{"formula": "InGaZnO4", "sg": "P2/m", "case": "Li–Si complex (Li(Zn)–Si(Ga)), Ga and Zn ordered in rows, charge +1, spin 1/2, about C1 symmetry, nucleus: Zn with 4 O at 1.97 to 2.03 Å, 2.03 Å from the atom with the most spin", "xc": "DD-PBE0 on HSE06 geometries", "zinc-67 nuclear quadrupole coupling constant (NQCC) [MHz]": 13.5, "spin-up minus spin-down electron count in the atom's Voronoi cell [electrons]": -0.001}
{"formula": "ZnO", "case": "Sn–vacancy complex (Sn(Zn)–Va(Zn)), charge +2, spin 1, about Cs symmetry, nucleus: Zn with 4 O at 1.94 to 2.00 Å, 2.0 Å from the atom with the most spin, mean of 2 alike", "xc": "PBEsol on HSE06 geometries", "zinc-67 nuclear quadrupole coupling constant (NQCC) [MHz]": 11.0, "spin-up minus spin-down electron count in the atom's Voronoi cell [electrons]": 0.018}